Computed values

Formula & System & Method & Remark & Quadrupole coupling C_Q of ⁷¹Ga [MHz] & Field-gradient asymmetry η \\
\hline
amorphous form of InGaZnO₄ & Ga atom (bonded to 5 O; 3.72 Å from the defect) at an O vacancy holding one H (charge +1; as H on metal; the missing O was bonded to 2 Ga and 1 Zn; nearest metals Ga at 1.8 Å, Zn at 2.0 Å, Ga at 2.8 Å, In at 2.9 Å and In at 3.4 Å) & r²SCAN & such values missed their lab check; a learned potential made the glass; includes a lasting rearrangement of the glass & -13.1 & 0.41 \\